First-principles data

Na4FeO4 in P-1, (112) surface, ending in O (out of NaO) over Na, Na (out of NaO) and NaFe, from the bulk band edges by r²SCAN+U -> ionization potential (IP) 4.4 eV
beta-tungsten trioxide in #60, N_{O}, site 8d at 0.22 0.49 0.01, in the growth that favours it most by r²SCAN with HSE06 band edges -> defect formation energy of the +1 charge state for EF at the valence band edge 1.74 eV, defect formation energy of the 0 charge state for EF at the valence band edge 3.56 eV, defect formation energy of the -1 charge state for EF at the valence band edge 5.02 eV
magnesium indium fluoride (Mg₃In₂F₈) in #12 by HSE06 -> computed bandgap in the monolayer limit 4.90 eV
(0001) NiAs-type chromium antimonide surface, a half-occupied layer of Sb termination above Cr by r2SCAN -> electron work function 4.7 eV
1T-ZrS2 in P-3m1, neutral S vacancy, S-rich by r²SCAN+rVV10 -> E_f (unrelaxed) 4.35 eV, ΔM_tot 0.0 μ_B
Y-Pd-In compound YPdIn in #189, V_{In}×, In-rich by r2SCAN (remark: ends as Pd on In's site beside a vacancy of Pd) -> E_form 1.9 eV
CuAlTeS in Cc, Mg on Al's site by r²SCAN with HSE06 band edges -> (0/-) thermodynamic transition level above the valence band edge 0.07 eV, (0/-) thermodynamic transition level below the conduction band edge 2.41 eV
calcium hydroxychloride in #186, V_{Cl} by DD-RSH-CAM (remark: further charges may be stable) -> (+/0) thermodynamic transition level above the valence band edge 6.69 eV, (+/0) thermodynamic transition level below the conduction band edge 2.25 eV, (0/-) thermodynamic transition level above the valence band edge 7.66 eV, (0/-) thermodynamic transition level below the conduction band edge 1.27 eV